Computed values

Si (silicon) (Fd-3m), cleavage fracture on a (111) plane decorated with Be_Si substitutional defects, 1.95 Be per nm² or 1 per 4 primitive cells of the plane, neutral cell, cut between atomic planes 2.36 Å apart
functional: PBEsol on rescaled r²SCAN geometries
remark: not checked against measurements
change in rigid work of separation per Be atom relative to the pure crystal: -0.91 eV
maximum traction under rigid separation (estimated at the r2SCAN peak-traction opening): 20.0 GPa
relative change in peak traction compared with the pure crystal, estimated at the r2SCAN peak opening: -6.4 %